[HSE06 on r²SCAN geometries] amorphous multicomponent oxide with In, Ga and Zn cations in a mole ratio of 5:1:6, O atom (bonded to 4 Zn; 2.54 Å from the defect) at an O vacancy (charge +2; the missing O was bonded to 2 In and 2 Zn; nearest metals Zn at 2.3 Å, In at 2.4 Å, Zn at 2.5 Å, In at 2.6 Å and Zn at 3.0 Å) (remark: such values missed their lab check; a learned potential made the glass): quadrupole coupling C_Q of ¹⁷O = 1.95 MHz
[HSE06 on r²SCAN geometries] amorphous multicomponent oxide with In, Ga and Zn cations in a mole ratio of 10:1:1, O atom (bonded to 3 In and 1 Zn; 3.13 Å from the defect) at interstitial H (charge +1; as a hydroxyl; nearest metals In at 2.6 Å, In at 2.6 Å, In at 3.0 Å, In at 3.1 Å and In at 3.2 Å) (remark: such values missed their lab check; a learned potential made the glass; includes a lasting rearrangement of the glass): quadrupole coupling C_Q of ¹⁷O = 2.31 MHz
[DFT-r2SCAN] low-density a-InGaZnO4 (ρ = 5.53 g/cm³), O atom (bonded to 3 In; to 4 In without the defect; 2.40 Å from the defect) at an O vacancy holding one H (charge +1; as H on metal; the missing O was bonded to 3 In and 1 Ga; nearest metals Ga at 1.9 Å, In at 2.2 Å, In at 2.4 Å, In at 2.6 Å and Zn at 3.3 Å) (remark: such values missed their lab check; a learned potential made the glass; includes a lasting rearrangement of the glass; the sign means little, as η is near 1): quadrupole coupling C_Q of ¹⁷O = 4.57 MHz, field-gradient asymmetry η = 0.93
[HSE06 on r²SCAN geometries] amorphous multicomponent oxide with In, Ga and Zn cations in a mole ratio of 4:1:1, O atom (bonded to 2 In and 1 Ga; 3.71 Å from the defect) at an O vacancy holding two H (charge +2; as one H on metal and a hydroxyl; the missing O was bonded to 3 In and 1 Zn; nearest metals Zn at 1.9 Å, In at 2.1 Å, In at 2.2 Å, In at 2.4 Å and In at 3.6 Å) (remark: such values missed their lab check; a learned potential made the glass): quadrupole coupling C_Q of ¹⁷O = 5.18 MHz
[LAK on r²SCAN geometries] amorphous multicomponent oxide with In, Ga and Zn cations in a mole ratio of 3:1:1, O atom (bonded to 4 In and 1 Ga; to 3 In and 1 Ga without the defect; 3.34 Å from the defect) at interstitial H (charge -1; as a hydroxyl; nearest metals Ga at 2.5 Å, In at 2.7 Å, In at 3.0 Å, In at 3.0 Å and In at 3.3 Å) (remark: such values missed their lab check; a learned potential made the glass; it may ionize in a larger cell; metals trap two of the electrons, and in HSE06 such forms are almost never as stable as charge +1; includes a lasting rearrangement of the glass; the sign means little, as η is near 1): quadrupole coupling C_Q of ¹⁷O = -1.80 MHz
[HSE06 on r²SCAN geometries] indium gallium oxide (amorphous, 3 In per 1 Ga), O atom (bonded to 4 In; 3.57 Å from the defect) at an O vacancy (charge +2; the missing O was bonded to 4 In; nearest metals In at 2.3 Å, In at 2.3 Å, In at 2.5 Å, In at 3.0 Å and In at 3.2 Å) (remark: such values missed their lab check; a learned potential made the glass; includes a lasting rearrangement of the glass): quadrupole coupling C_Q of ¹⁷O = -2.90 MHz
[LAK on r²SCAN geometries] amorphous multicomponent oxide with In, Ga and Zn cations in a mole ratio of 2:1:1, O atom (bonded to 2 In and 1 Ga; 3.16 Å from the defect) at an O vacancy (charge 0; the missing O was bonded to 1 In, 1 Ga and 2 Zn; nearest metals In at 1.5 Å, Ga at 1.8 Å, Zn at 1.8 Å, Zn at 2.8 Å and Ga at 3.7 Å) (remark: such values missed their lab check; a learned potential made the glass): quadrupole coupling C_Q of ¹⁷O = 4.09 MHz
[DFT-r2SCAN] amorphous In-Ga-Zn oxide (In:Ga:Zn = 5:1:3), O atom (bonded to 2 In and 2 Zn; 2.98 Å from the defect) at an O vacancy (charge 0; the missing O was bonded to 1 Ga and 2 Zn; nearest metals Ga at 1.6 Å, Zn at 1.7 Å, Zn at 1.8 Å, In at 3.0 Å and Ga at 3.4 Å) (remark: such values missed their lab check; a learned potential made the glass): quadrupole coupling C_Q of ¹⁷O = 2.49 MHz, field-gradient asymmetry η = 0.62
[DFT-r2SCAN] Ga2O3 in the amorphous phase, O atom (bonded to 3 Ga; 2.77 Å from the defect) (the lower in coupling of 2 such) at an O vacancy holding one H (charge +1; as H on metal; the missing O was bonded to 4 Ga; nearest metals Ga at 1.8 Å, Ga at 2.1 Å, Ga at 2.2 Å, Ga at 2.3 Å and Ga at 3.4 Å) (remark: such values missed their lab check; a learned potential made the glass; the sign means little, as η is near 1): quadrupole coupling C_Q of ¹⁷O = -4.18 MHz, field-gradient asymmetry η = 0.99
[r²SCAN with semicore states] amorphous multicomponent oxide with In, Ga and Zn cations in a mole ratio of 2:2:1, O atom (bonded to 1 In and 2 Ga at 1.85 to 2.12 Å), defect-free, melt-quenched sample 8 (remark: such values missed their lab check; a learned potential made the glass): quadrupole coupling C_Q of ¹⁷O = 6.32 MHz
[DFT-r2SCAN] amorphous multicomponent oxide with In, Ga and Zn cations in a mole ratio of 2:1:3, O atom (bonded to 2 In, 1 Ga and 1 Zn; 3.67 Å from the defect) at interstitial H (charge -1; as H on metal; nearest metals Ga at 1.7 Å, Zn at 2.0 Å, Zn at 2.4 Å, Zn at 2.8 Å and Zn at 3.2 Å) (remark: such values missed their lab check; a learned potential made the glass; usually not the lowest form at this charge): quadrupole coupling C_Q of ¹⁷O = 2.49 MHz, field-gradient asymmetry η = 0.56
[HSE06 on r²SCAN geometries] amorphous In-Ga-Zn oxide (In:Ga:Zn = 1:3:6), O atom (bonded to 1 In, 1 Ga and 1 Zn; 2.71 Å from the defect) at interstitial H (charge +1; as a hydroxyl; nearest metals Zn at 2.5 Å, In at 2.5 Å, Zn at 2.8 Å, In at 2.8 Å and Zn at 2.8 Å) (remark: such values missed their lab check; a learned potential made the glass): quadrupole coupling C_Q of ¹⁷O = 4.59 MHz
[LAK on r²SCAN geometries] amorphous multicomponent oxide with In, Ga and Zn cations in a mole ratio of 2:1:2, O atom (bonded to 3 In and 1 Ga; 2.84 Å from the defect) at an O vacancy holding two H (charge 0; as two H on metals; the missing O was bonded to 2 In, 1 Ga and 1 Zn; nearest metals Zn at 1.9 Å, In at 2.2 Å, Ga at 2.3 Å, In at 2.6 Å and Zn at 3.1 Å) (remark: such values missed their lab check; a learned potential made the glass; includes a lasting rearrangement of the glass): quadrupole coupling C_Q of ¹⁷O = 1.34 MHz
[HSE06 on r²SCAN geometries] amorphous Ga-Zn oxide (Ga:Zn = 1:1), O atom (bonded to 1 Ga and 2 Zn; 3.47 Å from the defect) at an O vacancy holding two H (charge +2; as one H on metal and a hydroxyl; the missing O was bonded to 2 Ga and 1 Zn; nearest metals Ga at 1.7 Å, Ga at 2.1 Å, Zn at 2.2 Å, Zn at 3.3 Å and Zn at 3.5 Å) (remark: such values missed their lab check; a learned potential made the glass): quadrupole coupling C_Q of ¹⁷O = 5.66 MHz
[DFT-r2SCAN] In2O3 in the amorphous phase, O atom (of a hydroxyl; neighbours In at 2.20 Å (which has 5 O), In at 2.21 Å (5 O), In at 2.62 Å (6 O); H at 0.995 Å; 1.0 Å from the defect) at interstitial H (charge +1; as a hydroxyl; nearest metals In at 2.6 Å, In at 2.7 Å, In at 2.8 Å, In at 2.9 Å and In at 3.1 Å) (remark: such values missed their lab check; a learned potential made the glass): quadrupole coupling C_Q of ¹⁷O = 4.98 MHz, field-gradient asymmetry η = 0.73
[LAK on r²SCAN geometries] gallium zinc oxide (amorphous, 1 Ga per 5 Zn), O atom (bonded to 1 Ga and 3 Zn; 2.67 Å from the defect) at an O vacancy holding one H (charge +1; as H on metal; the missing O was bonded to 1 Ga and 2 Zn; nearest metals Ga at 1.9 Å, Zn at 2.0 Å, Zn at 2.6 Å, Zn at 2.8 Å and Zn at 2.9 Å) (remark: such values missed their lab check; a learned potential made the glass; includes a lasting rearrangement of the glass): quadrupole coupling C_Q of ¹⁷O = 2.37 MHz
[LAK on r²SCAN geometries] indium gallium oxide (amorphous, 1 In per 2 Ga), O atom (bonded to 3 Ga; 2.87 Å from the defect) (the lower in coupling of 2 such) at an O vacancy (charge 0; the missing O was bonded to 2 In and 1 Ga; nearest metals Ga at 1.6 Å, In at 1.9 Å, In at 2.4 Å, Ga at 3.0 Å and Ga at 3.4 Å) (remark: such values missed their lab check; a learned potential made the glass): quadrupole coupling C_Q of ¹⁷O = 5.95 MHz
[LAK on r²SCAN geometries] amorphous multicomponent oxide with In, Ga and Zn cations in a mole ratio of 2:3:1, O atom (bonded to 1 In and 2 Ga; to 1 In and 3 Ga without the defect; 2.50 Å from the defect) at interstitial H (charge -1; as H on metal; nearest metals Ga at 1.5 Å, Ga at 1.9 Å, Ga at 3.1 Å, Ga at 3.6 Å and In at 3.8 Å) (remark: such values missed their lab check; a learned potential made the glass; usually not the lowest form at this charge; includes a lasting rearrangement of the glass): quadrupole coupling C_Q of ¹⁷O = 2.44 MHz
[LAK on r²SCAN geometries] amorphous multicomponent oxide with In, Ga and Zn cations in a mole ratio of 1:1:2, O atom (bonded to 1 In, 1 Ga and 2 Zn; 3.46 Å from the defect) at an O vacancy holding one H (charge +1; as H on metal; the missing O was bonded to 3 In and 1 Zn; nearest metals Zn at 1.9 Å, In at 2.2 Å, In at 2.3 Å, In at 2.7 Å and Zn at 3.6 Å) (remark: such values missed their lab check; a learned potential made the glass; includes a lasting rearrangement of the glass): quadrupole coupling C_Q of ¹⁷O = -1.70 MHz
[HSE06 on r²SCAN geometries] amorphous multicomponent oxide with In, Ga and Zn cations in a mole ratio of 1:4:1, O atom (bonded to 2 In and 1 Zn; to 2 In, 1 Ga and 1 Zn without the defect; 3.93 Å from the defect) at an O vacancy holding one H (charge -1; as H on metal; the missing O was bonded to 3 Ga; nearest metals Ga at 1.8 Å, Ga at 2.0 Å, Ga at 2.3 Å, In at 2.8 Å and Ga at 2.9 Å) (remark: such values missed their lab check; a learned potential made the glass; metals trap two of the electrons, and in HSE06 such forms are almost never as stable as charge +1; includes a lasting rearrangement of the glass): quadrupole coupling C_Q of ¹⁷O = 5.23 MHz
[HSE06 on r²SCAN geometries] amorphous In-Ga-Zn oxide (In:Ga:Zn = 1:3:2), O atom (neighbours Ga at 1.86 Å (which has 4 O), Ga at 1.91 Å (4 O), Zn at 1.98 Å (4 O), Ga at 2.29 Å (6 O); 3.93 Å from the defect) at interstitial H (charge -1; as H on metal; nearest metals In at 1.7 Å, Zn at 1.9 Å, Ga at 2.3 Å, Ga at 2.9 Å and In at 3.3 Å) (remark: such values missed their lab check; a learned potential made the glass; usually not the lowest form at this charge): quadrupole coupling C_Q of ¹⁷O = 3.51 MHz, field-gradient asymmetry η = 0.29
[HSE06 on r²SCAN geometries] amorphous multicomponent oxide with In, Ga and Zn cations in a mole ratio of 3:1:2, O atom (bonded to 3 In and 1 Zn; to 2 In and 1 Zn without the defect; 3.56 Å from the defect) at interstitial H (charge -1; as a hydroxyl; nearest metals Zn at 2.3 Å, In at 2.4 Å, In at 2.7 Å, In at 2.8 Å and In at 3.0 Å) (remark: such values missed their lab check; a learned potential made the glass; metals trap two of the electrons, and in HSE06 such forms are almost never as stable as charge +1; includes a lasting rearrangement of the glass; the sign means little, as η is near 1): quadrupole coupling C_Q of ¹⁷O = 1.91 MHz